Computed values

Within r2SCAN+rVV10, Cl8 Cu2 Ga2 Se7 (#15) is found to have a n(Cu 3d) per atom summed over filled states of 9.8, an occupied Cu 3d band center relative to the valence band maximum of -1.20 eV, a n(Ga 4s) per atom summed over filled states of 0.9, an occupied Ga 4s band center relative to the valence band maximum of -9.33 eV, a n(Ga 4p) per atom summed over filled states of 1.5 and a n(Se 4p) per atom summed over filled states of 4.0.
I6 Na1 Pu1 Tl2 (#146) was studied in r2SCAN+U, where its n(I 5p) per atom summed over filled states equals 5.3 and its occupied I 5p band center relative to the valence band maximum equals -1.34 eV.
Within r2SCAN, Cr4 Ge1 N2 Sn1 (#187) is found to have a n(Ge 4s) per atom summed over filled states of 1.4, an E_F-referenced center of mass of the occupied Ge 4s partial DOS of -9.14 eV, a n(Ge 4p) per atom summed over filled states of 2.9, an E_F-referenced center of mass of the occupied Ge 4p partial DOS of -3.63 eV, a n(N 2p) per atom summed over filled states of 4.2 and an E_F-referenced center of mass of the occupied N 2p partial DOS of -6.14 eV.
Ag1 La1 O3 (#57) was studied in r2SCAN, where its n(O 2p) per atom summed over filled states equals 4.8 and its occupied O 2p band center relative to the valence band maximum equals -1.83 eV.
Within r2SCAN+rVV10, C30H40N2O2S4 (#2) is found to have a n(C 2p) per atom summed over filled states of 2.8, an occupied C 2p band center relative to the valence band maximum of -5.74 eV, a n(H 1s) per atom summed over filled states of 0.7, an occupied H 1s band center relative to the valence band maximum of -5.90 eV, a n(O 2p) per atom summed over filled states of 4.7 and an occupied O 2p band center relative to the valence band maximum of -4.21 eV.
Al1 Sc1 Y1 (#63) was studied in r2SCAN, where its n(Y 4d) per atom summed over filled states equals 2.2, its E_F-referenced center of mass of the occupied Y 4d partial DOS equals -1.56 eV, its n(Sc 3d) per atom summed over filled states equals 1.8, its E_F-referenced center of mass of the occupied Sc 3d partial DOS equals -0.93 eV, its n(Al 3p) per atom summed over filled states equals 2.4 and its E_F-referenced center of mass of the occupied Al 3p partial DOS equals -1.86 eV.
Within r2SCAN+rVV10, C5H3Br2Cl2HgN (#14) is found to have a n(Hg 5d) per atom summed over filled states of 9.9, an occupied Hg 5d band center relative to the valence band maximum of -5.41 eV, a n(C 2p) per atom summed over filled states of 2.7, an occupied C 2p band center relative to the valence band maximum of -5.26 eV, a n(N 2p) per atom summed over filled states of 3.5 and an occupied N 2p band center relative to the valence band maximum of -4.07 eV.
Within r2SCAN+rVV10, C17H19NO2 (P-1) is found to have a n(C 2p) per atom summed over filled states of 2.8, an occupied C 2p band center relative to the valence band maximum of -5.11 eV, a n(H 1s) per atom summed over filled states of 0.7, an occupied H 1s band center relative to the valence band maximum of -5.53 eV, a n(O 2p) per atom summed over filled states of 4.1 and an occupied O 2p band center relative to the valence band maximum of -4.92 eV.
Within r2SCAN, Pt3 Sc5 (#193) is found to have a n(Sc 3d) per atom summed over filled states of 1.8, an E_F-referenced center of mass of the occupied Sc 3d partial DOS of -2.14 eV, a n(Pt 5d) per atom summed over filled states of 9.0 and an E_F-referenced center of mass of the occupied Pt 5d partial DOS of -3.90 eV.
La7RuCl12 (R-3) was studied in r2SCAN+rVV10, where its n(La 5d) per atom summed over filled states equals 1.7, its occupied La 5d band center relative to the valence band maximum equals -3.47 eV, its n(La 4f) per atom summed over filled states equals 0.2, its occupied La 4f band center relative to the valence band maximum equals -3.04 eV, its n(Ru 4d) per atom summed over filled states equals 7.2 and its occupied Ru 4d band center relative to the valence band maximum equals -2.47 eV.
C7H6N2O2S (#33) was studied in r2SCAN+rVV10, where its n(N 2p) per atom summed over filled states equals 2.9, its occupied N 2p band center relative to the valence band maximum equals -7.10 eV, its n(S 3p) per atom summed over filled states equals 4.4 and its occupied S 3p band center relative to the valence band maximum equals -1.24 eV.
Within r2SCAN, Ag5Cl5F2 (C2/m) is found to have a n(Ag 4d) per atom summed over filled states of 9.7, an E_F-referenced center of mass of the occupied Ag 4d partial DOS of -2.44 eV, a n(Cl 3p) per atom summed over filled states of 5.5, an E_F-referenced center of mass of the occupied Cl 3p partial DOS of -3.25 eV, a n(F 2p) per atom summed over filled states of 5.7 and an E_F-referenced center of mass of the occupied F 2p partial DOS of -3.36 eV.